DFT results

Y2Co in C2/m by DFT-r2SCAN -> density of electronic states at ε_F 0.60 per eV per atom
PrTiGe in P4/nmm by DFT-r2SCAN -> density of electronic states at ε_F 0.50 per eV per atom